DFT results

Within r2SCAN meta-GGA, Y5InN6 [P2/m] is found to have an E_form of -1.63 eV/atom.

InGa2Al3Sb6 [Pmm2] was studied in r2SCAN meta-GGA, where its E_form equals -0.24 eV/atom.

Within r²SCAN+SOC, BaSrLaCa3 [I4/mmm] is found to have an E_form of 0.08 eV/atom.

Within PBEsol+D3(BJ), Ba3Ag2Cd2As4 [P-3m1] (remark: doubtful: it includes the strain energy of another functional's geometry) is found to have an E_form of -0.72 eV/atom.

Mo3PtSe8 [R-3] was studied in DFT (PBEsol), where its E_form equals -0.25 eV/atom.

Within PET-OMAD-S+D3(BJ) (machine-learned potential), HfSe2BrCl [P1] is found to have an E_form of -1.29 eV/atom.

Mg3Hf2 [R-3m] was studied in r²SCAN+SOC, where its E_form equals 0.03 eV/atom.

K3Ag3Sb2 [R-3m] was studied in HSE06 hybrid DFT (remark: doubtful: it includes the strain energy of another functional's geometry), where its E_form equals -0.41 eV/atom.

Within r²SCAN+D3(BJ), GaSeI [C2/m] is found to have an E_form of -0.75 eV/atom.

LaRu2SiP [I4mm] was studied in DFT (PBEsol), where its E_form equals -1.03 eV/atom.

YbPdAg4 [F-43m] was studied in DFT (PBEsol), where its E_form equals -0.19 eV/atom.

NiAg2 [I4/mmm] was studied in DFT (PBEsol), where its E_form equals 0.19 eV/atom.

Within AM05, Sc3Ir3Rh3Al2Ga [Imm2] (remark: doubtful: it includes the strain energy of another functional's geometry) is found to have an E_form of -0.97 eV/atom.

Within HSE06 hybrid DFT, Nb3Rh [P4/mmm] (remark: doubtful: it includes the strain energy of another functional's geometry) is found to have an E_form of -0.31 eV/atom.

MgSnZn2O4 [Pmm2] was studied in SCAN (remark: doubtful: it includes the strain energy of another functional's geometry), where its E_form equals -1.72 eV/atom.

Within vdW-DF-cx, Cu2Si [Cmcm] is found to have an E_form of -0.05 eV/atom.

Within DFT (PBEsol), Pt2NiSi6 [P-3m1] is found to have an E_form of -0.47 eV/atom.

Within rMS-RPBEl, TiNbNi2Zn2 [P-3m1] (remark: doubtful: it includes the strain energy of another functional's geometry) is found to have an E_form of -0.28 eV/atom.

La4Se3SAt4 [Cm] was studied in r²SCAN+rVV10+SOC (remark: doubtful: it includes the strain energy of another functional's geometry), where its E_form equals -1.92 eV/atom.

Within DFT (PBEsol), YCuSnS3 [Ama2] is found to have an E_form of -1.12 eV/atom.

Ti2MoZn [Fm-3m] was studied in vdW-DF2, where its E_form equals -0.14 eV/atom.

AlB2N2P [I-4m2] was studied in PET-OMat-S (machine-learned potential), where its E_form equals -0.62 eV/atom.

Experiment gives YAlO3 (perovskite, Pnma) a formation enthalpy of -1813.4 kJ/mol (298 K). YAlO3 (yttrium orthoaluminate) [P21/m] was studied in SCAN (remark: doubtful: it includes the strain energy of another functional's geometry), where its E_form equals -3.67 eV/atom.

Within HSE06 hybrid DFT, AuAlTe2 [I-42d] is found to have an E_form of -0.41 eV/atom.

BaSrAgBi [F-43m] was studied in r2SCAN meta-GGA, where its E_form equals -0.75 eV/atom.

CsGeTeS2 [P1] was studied in MACE-MPA-0 (machine-learned potential), where its E_form equals -0.59 eV/atom.

BiGeTe2 [R-3m] was studied in vdW-DF2, where its E_form equals -0.02 eV/atom.

SrZn2Cl4F2 [C2/m] was studied in SevenNet-0+D3(BJ) (machine-learned potential), where its E_form equals -2.02 eV/atom.

Within r2SCAN meta-GGA, In4N2PAs [Cm] is found to have an E_form of -0.01 eV/atom.

Y2Au3Si [R-3m] was studied in DFT (PBEsol), where its E_form equals -0.64 eV/atom.

HfTaMo2 [P4/mmm] was studied in OFR2, where its E_form equals -0.08 eV/atom.

RbAu3Se2 [P-3m1] was studied in SCAN, where its E_form equals -0.52 eV/atom.